Calculated properties

formula; space group; system; functional; remark; result
Cu; Fm-3m; Co_Cu–Cl_Cu defect pair, separated by 3.60 Å, their lattice sites by 3.57 Å, 4 host atoms adjacent to both, 108-site supercell; DFT-r2SCAN; a lower filling of the d orbitals may be missing; "magnetic moment of Co 1.88 μB; magnetic moment of Cl 0.00 μB"
oxidative addition reaction MoCl4 + Cl2 → MoCl6 in the gas phase; -; -; ωB97X-D3(BJ); -; "reaction entropy at 298 K and 1 bar -180.0 J/(mol K); zero-point contribution to the reaction enthalpy 4.2 kJ/mol"
amorphous In-Ga-Zn oxide (In:Ga:Zn = 1:3:6); -; O atom (bonded to 1 In, 1 Ga and 1 Zn at 1.83 to 2.06 Å), defect-free, quenched sample 5; DFT-r2SCAN; "such values missed their lab check; a learned potential made the glass"; "quadrupole coupling C_Q of ¹⁷O 3.38 MHz; field-gradient asymmetry η 0.02"
reaction Rh(EtCp)(cod)* → Rh(cod)* + (EtCp)* on Rh(211) precovered with 7.9 O per nm²; -; 1.78 nm² cell, cod: 1,5-cyclooctadiene; rev-vdW-DF2; "this method missed its lab check on clean surfaces' barriers; it binds differently on the clean surface"; energy of the transition state less that on the clean surface, both relative to the gas 2.31 eV
polar orthorhombic (Pca21) Hf0.5Zr0.5O2 with Ba on 6.25% of the cation sites and Ta on 12.5% of the cation sites; -; stress-free, one quasi-random Hf13Zr13Ta4Ba2O64 cell, uniform polarization reversal through the tetragonal structure; DFT (LDA); "the same calculation in r2SCAN+rVV10 missed its lab check; real films switch at far lower fields"; "intrinsic coercive field from the path's steepest slope (forward) 13.2 MV/cm; intrinsic coercive field from the path's steepest slope (backward) 13.9 MV/cm"
alpha-Al2O3; -; complex formed by a zinc dopant on an aluminum site and a germanium dopant on an aluminum site (Zn_{Al}–Ge_{Al}), charge +1, spin 1/2, about C1 symmetry, nucleus: Al with 6 O at 1.85 to 1.95 Å, 1.86 Å from the atom with the most spin; PBEsol on HSE06 geometries; the isotropic part lacks core polarization; "isotropic ²⁷Al hyperfine coupling a -8.19 MHz; axial ²⁷Al hyperfine coupling b (A∥ = a + 2b) -0.43 MHz"
C; Fd-3m; substitutional silver impurity (Ag_{C}), M_tot = 2 μ_B at q = -1, M_tot = 1 μ_B at q = -2; DFT-HSE06; the spin is unsure; "mass-weighted displacement ΔQ between the charge states (-1/-2) 0.84 amu^½ Å; largest displacement of an atom between the charge states (-1/-2) 0.06 Å"
RuTi; Pm-3m; germanium dopant on a ruthenium site (Ge_{Ru}); DFT-r2SCAN; -; "Bader charge of Ge -1.06 e; magnetic moment of Ge 0 μB; relaxation volume 1.7 Å³; shortest Ge-Ti distance 2.70 Å; shortest Ge-Ru distance 3.04 Å"
gaseous ZnMe(NEtMe); -; name: (ethylmethylamido)(methyl)zinc; G0W0@ωB97X-D3(BJ)//ωB97X-D3(BJ); -; binding energy of occupied level 1 (counted from the highest, with levels of like energy grouped) 7.7 eV
amorphous In-Zn oxide (In:Zn = 1:1); -; "O atom (bonded to 3 In and 1 Zn; 2.43 Å from the defect) at an O vacancy with one H 4.6 Å away (charge -1; as H on metal; the missing O was bonded to 3 In and 1 Zn; the metals nearest to the vacant site are In at 1.7 Å, In at 2.3 Å, In at 2.5 Å, In at 2.5 Å and Zn at 3.5 Å)"; HSE06 on r²SCAN geometries; "such values missed their lab check; a learned potential made the glass; it may ionize in a larger cell; metals trap two of the electrons, and in HSE06 such forms are almost never as stable as charge +1"; quadrupole coupling C_Q of ¹⁷O -1.48 MHz
α-cristobalite SiO2(101) with 4.9 single silanols per nm²; -; "reaction O-V(NMe2)3* → O-V(NMe2)(NMeCH2)* + HNMe2 (hydrogen transfer between ligands; following O-H* + V(NMe2)4 → O-V(NMe2)3* + HNMe2; the grafted V is bonded to one O of the surface), 1.63 nm² cell"; ωB97M-V//r²SCAN+rVV10; "not checked against measurements; the reference surface isn't in its lowest form"; desorption energy of the gaseous product 0.93 eV
fluorinated wurtzite ZnO(10-10) with 11.9 F per nm²; -; Cl atom (bonded to 2 Zn of the surface) of reacted ZrCl4 (split into Cl3F2Zr (with F2 from the slab, on O and Zn) and Cl (on Zn)), surface concentration Γ = 0.75 nm⁻²; r²SCAN+rVV10; "the surface is metastable, as it has a lower form; other products may be lower"; "bond length Cl-Zn (to the surface) 2.30 Å; height above the adsorbate-free surface's top heavy atom 0.1 Å"
a bilayer of PtSSe (S-Pt-Se from the bottom) on HfS2 with its upper layer shifted 7/12 of the cell's long diagonal from AbC CbA stacking; -; sites lettered from the bottom, anions in capitals, strained to a common lattice, AbC AcB is at 1/3; r²SCAN+rVV10; not checked against measurements; "energy relative to AbC AcB stacking 16.42 meV per unit cell; interlayer spacing between the facing atomic planes 3.088 Å; electrostatic potential step (vacuum above minus below) 598.1 mV"
amorphous ternary oxide containing indium and gallium in a mole ratio of 1 to 5; -; "O atom (of a hydroxyl; neighbours Ga at 2.07 Å (which has 5 O), In at 2.24 Å (6 O), In at 2.26 Å (6 O); H at 0.978 Å; 0.98 Å from the defect) at interstitial H (charge +1; as a hydroxyl; nearest metals In at 2.4 Å, Ga at 2.5 Å, In at 2.6 Å, Ga at 3.0 Å and Ga at 3.4 Å), convolved with a 1 eV broadening function, energies calibrated on the observed peak of ZnO"; LAK with a full core hole on r²SCAN geometries; "not checked against measurements; a learned potential made the glass"; "peak cross-section of the O K-edge absorption (1st of 3 peaks) 1.59 Mb; peak cross-section of the O K-edge absorption (2nd of 3 peaks) 0.79 Mb; peak cross-section of the O K-edge absorption (3rd of 3 peaks) 0.75 Mb"
MoN; Pnma; iridium diffusion via vacancies, Mo-site substitution plus Mo vacancy, b < c < a cell convention, element-rich limits at the elemental phases or spontaneous vacancy onset, ignoring other compounds; RPBE on r²SCAN geometries; "the same calculation in r2SCAN missed its lab check; the perfect host can distort, which makes this less sure; diffusion in real samples may be far faster"; "activation energy of diffusion with equilibrium vacancies (Mo-rich) 2.70 eV; activation energy of diffusion with equilibrium vacancies (N-rich) 2.26 eV"
ordered Hf0.5Zr0.5O2; Pc; complex formed by a tungsten dopant on a hafnium site and a strontium dopant on a hafnium site (W_{Hf}–Sr_{Hf}), polar orthorhombic phase, Hf and Zr in alternate (001) planes, charge +1, spin 1/2, about C1 symmetry, nucleus: Sr with 8 O at 2.31 to 3.04 Å, part of the defect, 2.32 Å from the atom with the most spin; r²SCAN on HSE06 geometries; "this charge is never the stable one; the isotropic part lacks core polarization"; "isotropic ⁸⁷Sr hyperfine coupling a -24.5 MHz; axial ⁸⁷Sr hyperfine coupling b (A∥ = a + 2b) -6.99 MHz"